DFT results

We ran r²SCAN on LaRh5Si2 (I4/mmm) and found that its bulk elastic modulus is 174 GPa.